First-principles data

interstitial H in a-InGaZnO4 at a reduced density of 4.75 g/cm³, realization no. 3 of the 168-atom cell by HSE06 (relaxed in HSE06) + transition-state theory with r2SCAN prefactors (remark: a learned potential made the glass; the activation energy is too high, to judge by measurements) → log10 of the defect diffusion coefficient in cm²/s for charge state +1 at 100 °C -22.4, log10 of the defect diffusion coefficient in cm²/s for charge state +1 at 200 °C -18.0, log10 of the defect diffusion coefficient in cm²/s for charge state +1 at 300 °C -15.2, log10 of the defect diffusion coefficient in cm²/s for charge state +1 at 400 °C -13.2
rutile GeO2, Os atom occupying a Ge lattice site, charge +1, spin 3/2, about D2h symmetry, nucleus: Os with 6 O at 1.93 to 1.94 Å, part of the defect and with the most spin by PBEsol on HSE06 geometries (remark: the ground state is unsure; not a gapped ground state in this method) → net spin within the atom's Voronoi cell 1.835 electrons
gaseous ZnCl2(AsH3), name: (arsine)dichlorozinc by G0W0@ωB97X-D3(BJ)//ωB97X-D3(BJ) → negative of the energy of occupied level 1 relative to vacuum, counted from the highest, degenerate levels grouped 10.6 eV
amorphous In-Ga mixed oxide with a molar In-to-Ga ratio of 3:1, In atom (bonded to 6 O; 2.82 Å from the defect) at interstitial H (charge +1; as a hydroxyl; nearest metals In at 2.4 Å, In at 2.4 Å, In at 2.8 Å, In at 2.9 Å and In at 2.9 Å) by LAK on r2SCAN geometries (remark: such values missed their lab check, which had only other elements; a learned potential made the glass) → indium-115 quadrupolar coupling C_Q 251 MHz
single Mo atom adsorbed on a pseudomorphic Pd bilayer on W(110) by r2SCAN+rVV10 (remark: the adatom is metastable, as it's lower once it enters or rearranges the surface; the added element's arrangement is assumed) → adatom–surface-atom exchange energy -0.533 eV
formation of [RhH(acac)F] from [Rh(acac)] and HF by gas-phase oxidative addition, acac: acetylacetonate by ωB97X-D3(BJ) → F–H distance in the product (broken bond) 2.54 Å, Mayer bond order between the formerly bonded F and H atoms in the product 0.00, r(Rh–F) for the bond formed in the product 1.91 Å, MBO of the newly formed Rh–F bond in the product 0.69, r(Rh–H) for the bond formed in the product 1.49 Å, MBO of the newly formed Rh–H bond in the product 0.98
protolytic elimination of HCl from GeCl4 + CH3C(O)OH to form GeCl3OC(CH3)(O) in the gas phase by ωB97M-V//ωB97X-D3(BJ) → Eckart tunneling correction factor for the highest transition state at 100 °C 1.2, Eckart tunneling correction factor for the highest transition state at 200 °C 1.1, Eckart tunneling correction factor for the highest transition state at 300 °C 1.1, Eckart tunneling correction factor for the highest transition state at 400 °C 1.1
(0001)-oriented beta-Si3N4 with surface concentrations of 6.0 NH2/nm2 and 6.0 NH/nm2, reaction N-H* + Si3H8 → N-SiH2(SiH3)* + SiH4 (first ligand exchange), simulation cell of area 1.50 nm² by RPBE//r2SCAN+rVV10 (remark: not checked against measurements) → pre-reaction adsorption energy (negative = energetically favorable) 0.44 eV, reaction energy with reactants and products at infinite separation -0.08 eV, energy of the separated products relative to the separated reactants for the best site identified -0.20 eV, reaction energy from isolated reactants to adsorbed products (before desorption) 0.22 eV, energy required to desorb the gaseous product -0.29 eV
amorphous In-Ga mixed oxide with a molar In-to-Ga ratio of 2:1, Ga atom (bonded to 4 O at 1.82 to 1.94 Å) (the lower in coupling of 2 such), defect-free, melt-quenched sample 5 by r2SCAN with semicore states (remark: such values missed their lab check; a learned potential made the glass) → ⁷¹Ga C_Q 15.0 MHz
interstitial Sn in amorphous W50Si20N30, relaxation started from the biggest holes in the network, averaged over sites by r2SCAN (remark: not checked against measurements; a learned potential made the glass) → heat of solution relative to bulk Sn 1.82 eV
wurtzite-type ZnO substituted with sodium on 8.33% of the cation sites and compensating oxygen vacancies on 4.17% of the oxygen sites, unstressed single-domain crystal, disorder represented by a single Zn44Na4O46 quasirandom cell by PBEsol (remark: not checked against measurements; the gap is narrow, which makes responses unsure) → e33 1.12 C/m2, e31 -0.54 C/m2, e15 -0.45 C/m2, e31,eff of a substrate-clamped thin film -1.10 C/m2
amorphous oxide with a metal composition of In:Ga:Zn = 10:1:1, In atom (bonded to 5 O; 2.56 Å from the defect) at interstitial H (charge -1; as a hydroxyl; nearest metals Ga at 2.4 Å, In at 2.6 Å, In at 2.7 Å, In at 2.7 Å and In at 3.2 Å) by r2SCAN (remark: not checked against measurements; a learned potential made the glass; metals trap two of the electrons, and in HSE06 such forms are almost never as stable as charge +1; includes a lasting rearrangement of the glass; without the cell's charged background, about 0.2 eV higher per unit of positive charge; with the core hole its sign may differ) → initial-state In 1s core-level binding energy shift relative to the In average in the defect-free film 0.25 eV, ΔEB(In 1s, initial state) with respect to the same site in the defect-free cell 0.19 eV
layered hexagonal phase of ZnO with aluminum on 8.33% of the cation sites and a compensating cation-vacancy concentration of 4.17% of those sites, constrained to stay flat, cell and ions relaxed to zero stress, single Zn42Al4O48 SQS cell by HSE06 on r2SCAN+rVV10 geometries (remark: this method missed its lab check) → theoretical E_gap (counting any defect levels) 2.8 eV
Dy2O3 [Ia-3], Cr on Dy's site, on the 8a site with 6 O neighbours at a mean 2.28 Å by HSE06 (remark: this method missed its lab check on levels) → zero-phonon line for electron capture in charge state +1 4.02 eV, relaxation energy for electron capture in charge state +1 1.16 eV, mean phonon energy of the q → q − 1 electron-capture transition with q = +1 71 meV, lower bound on the Huang–Rhys factor S for electron capture in charge state +1 16.4, classical energy barrier to non-radiative electron capture by the defect in charge state +1 1.75 eV, Eem (radiative e⁻ capture, initial charge +1) 2.86 eV
amorphous In-Zn mixed oxide with a molar In-to-Zn ratio of 1:5, O atom (bonded to 4 Zn; 3.77 Å from the defect) at interstitial H (charge +1; as a hydroxyl; nearest metals Zn at 2.4 Å, Zn at 2.5 Å, Zn at 2.5 Å, Zn at 2.6 Å and In at 2.7 Å) by r2SCAN (remark: such values missed their lab check; a learned potential made the glass) → ¹⁷O quadrupole coupling constant (C_Q) 1.24 MHz, quadrupole asymmetry parameter η 0.60
gas-phase dissociative electron attachment e⁻ + ScH(tBu)2 → Sc(tBu)2 + H⁻ by PBE0-D3(BJ)//ωB97X-D3(BJ) (remark: not checked against measurements) → 0 K thermochemical limit for the reaction 2.51 eV
the reaction Ir(CH2CHCHCH2)Cp(g) + 2/3 O2(g) → Ir(s) + CpH(g) + 5/6 CH2CHCHCH2(g) + 2/3 CO2(g) by r2SCAN+rVV10//rev-vdW-DF2 (remark: this method missed its lab check, putting depositions too far uphill) → reaction energy from total electronic energies -3.19 eV, Gibbs free energy of reaction at 200 °C and 1 bar partial pressure of each gas -3.95 eV, Gibbs free energy of reaction at 300 °C and 1 bar partial pressure of each gas -4.10 eV, Gibbs free energy of reaction at 400 °C and 1 bar partial pressure of each gas -4.25 eV
Al2O3 film on the Ga-terminated GaAs(001) substrate, O atom (bonded to 2 Ga at 1.82 to 1.97 Å and 1 Al at 1.84 Å; 1.8 Å from the defect's centre; 0.3 Å into the amorphous Al2O3 from the interface) at a Ga dangling bond (backed by two As and one O) (charge +1; 0.9 Å into the GaAs from the interface) in a stack by HSE06 ΔSCF (remark: atoms' shifts narrowly missed their lab check; one small model of the interface) → O 1s chemical shift relative to the same atom in the absence of the defect 0.66 eV
glassy La2Si2O7, reaction La-O + CH3OH → La-OCH3 + H-O of one molecule with one La-O bond, lowest of all such bonds tested by r2SCAN+rVV10 (remark: this method missed its lab check on reaction energies; a learned potential made the glass; the search is unsure in glasses with a metal; the attacked bond doesn't fully break) → ΔE_rxn (vs. free molecule + empty glass, negative = favourable) -1.16 eV
interstitial O near the interface of amorphous HfO2 on amorphous In2O3, 1.0 Å into the amorphous In2O3 from interface 1, bonded to 1 Hf + 2 In at charge +2, bonded to 2 Hf + 2 In at charge -2 by HSE06 (remark: one site in one model; a metastable level; the glass itself may hold the carrier; the defect moves or rebonds away from this site; not converged with the cell's size; this method missed its lab check; includes rebonding) → vertical charge transition level above the VBM of amorphous In2O3 (charge +1 → +2) -0.05 eV, relaxation energy after the vertical transition from charge +1 to +2 1.81 eV, ΔQ (+2/+1) 18.8 amu^½ Å
aqueous cleavage of the Si-N bond of the silicon oxynitride cluster model Si(OSiH3)3-NHSiH3 by two HF, 1 M pre-complexed etchant, +3 explicit H2O, associative route by LC-ωPBE-D3(BJ)/SMD//B3LYP-D4 (remark: this method missed its lab check; the change with temperature is unreliable; ωB97M-V's Si-N barriers are far below those from measured etch rates) → per-bond log10 TST rate (rate in s⁻¹) for 1 M preassociated etchant at T = 80 °C 4.0
the aqueous oxidation of the Si-Si bond of SiH(SiH3)(OH)-SiH3 (a cluster model of silicon) by H2O2 with F⁻, 3 further explicit waters, etchant at 1 mol/L, its parts already together, multistep oxidation by ωB97M-V/SMD//B3LYP-D4 (remark: this method missed its lab check; the change with temperature is unreliable) → Gibbs free energy barrier at 80 °C (largest rise from the reactants or any preceding minimum) 81.3 kJ/mol, per-bond log10 TST rate (rate in s⁻¹) for 1 M preassociated etchant at T = 80 °C 0.8
layer-ordered wurtzite AlN with dopants filling adjoining basal planes in succession (Mg on 25% and Hf on 25% of all cation sites), stress: 0, cell: Al24Mg12Hf12N48, polarization reversal path: lowest found without constraints, formula units switched: 48 by LDA (remark: not checked against measurements; its saddle is one of uniform reversal) → polarization reversal barrier 33.2 meV per formula unit
4H-SiC [P63mc], B on Si's site next to C on Si's site, 4H polytype, charge 0, spin 1/2, on the quasi-cubic site of Si and the quasi-cubic site of Si, about C1 symmetry, nucleus: Si with 4 C at 1.86 to 1.92 Å, 1.92 Å from the atom with the most spin by HSE06 (remark: the isotropic part lacks core polarization) → smallest-magnitude principal value of the ²⁹Si hyperfine tensor 28.6 MHz, intermediate-magnitude principal value of the ²⁹Si hyperfine tensor 30.8 MHz, largest-magnitude principal value of the ²⁹Si hyperfine tensor 33.9 MHz
clean (010) face of orthorhombic NiSi (Pnma, shortest axis b), C atom (bonded to 3 H and N; one of 6 alike) of intact adsorbed ZrCp(NMe2)3, adsorbed at an areal density of 0.44/nm² by PBEsol ΔSCF on r2SCAN+rVV10 geometries (remark: its lab check passed, but had no case like this; the thin slab distorts; the surface is metastable, as it has a lower form; partly dissociated, with a bond stretched by over 18%; a charge-transfer final state, so the main line may lie higher) → EB(C 1s) (EF = 0, calibrated to one experimental line) 286.06 eV
HI(ads) on Ru(0001) at a preadsorbed dmpd coverage of 1.3 nm⁻², 1.59 nm² cell, dmpd: 2,4-dimethylpentadienyl by rev-vdW-DF2 (remark: this method missed its lab check on clean surfaces; an adsorbed state may be short-lived) → adsorbate binding energy (negative = attractive) -0.82 eV
intermediate in the aqueous cleavage of the Si-Si bond of SiF-Si at a corner of a ten-atom cage cut from silicon and capped with H, as on a (111) face (a cluster model of silicon) by HF with H3O⁺, 3 further explicit waters, etchant at 1 mol/L, its parts already together, associative path; at this point: adduct by B3LYP-D4/C-PCM → interatomic distance r(Si-Si) for the bond to the departing group 2.446 Å
the reaction Ti(CH3CH(CH3)O)(CH3C(CH3)O)* → Ti(CH3CH(CH3)O)* + CH3C(CH3)O* on Si/Ti-terminated Ti5Si3(0001) by harmonic transition-state theory on r2SCAN+rVV10//rev-vdW-DF2 (remark: the same calculation in rev-vdW-DF2 missed its lab check on barriers; run without spin, with rev-vdW-DF2's change with spin added; the program warned about an electronic state; the saddle has no imaginary mode on a rigid slab) → log10 of the forward rate constant in s⁻¹ at 200 °C 6.8, log10 of the forward rate constant in s⁻¹ at 300 °C 7.8, log10 of the forward rate constant in s⁻¹ at 400 °C 8.5, log10 of the reverse rate coefficient in s⁻¹ per surface site at 300 °C, for unit coverages of the reacting species 9.5
α-quartz SiO2 [P3_221], interstitial H atom next to a F atom occupying an O lattice site, net spin moment: 1 μB for charge +1, 0 μB for charge 0 by HISS + one-dimensional multiphonon theory with HSE06 coupling (remark: one charge is never the lowest (negative U); one vibration describes it poorly; from an extrapolated curve; other routes probably dominate; such values missed their lab check badly, and real capture can be far faster) → σp (direct multiphonon, 300 K, q = 0) 2e-16 cm²
pristine (001) facet of m-HfO2, C atom (bonded to 3 H and Al, and to Hf of the surface) of intact adsorbed AlMe3, adsorbed at an areal density of 0.95/nm² by PBEsol ΔSCF on r2SCAN+rVV10 geometries (remark: not checked against measurements; the surface is metastable, as it has a lower form; at best metastable, as a reacted form is lower) → C 1s CLS (reference: C bonded to 3 H and Al in TMAl gas) -0.31 eV
gas-phase EI fragmentation PCl2(NiPr2) + e⁻ → [PCl(NiPr2)]⁺ + Cl + 2e⁻ by r2SCAN-D4//ωB97X-D3(BJ) (remark: not checked against measurements) → 0 K thermochemical limit for the reaction 9.85 eV
otherwise clean Si0.75Ge0.25(001)-2×1, band of the bend of SiH bonded to three Si (mixed with the bend of SiH bonded to Ge and two Si; 2 modes per cell) at the reacting site before the step H* + H* → H2(g) (at the two atoms of one dimer (Si-H and Si-H)), simulation cell of 2.4 nm² by r2SCAN+rVV10 → position of the band's lowest-lying mode in the harmonic approximation 624 cm⁻¹, harmonic wavenumber of the highest mode in the band 629 cm⁻¹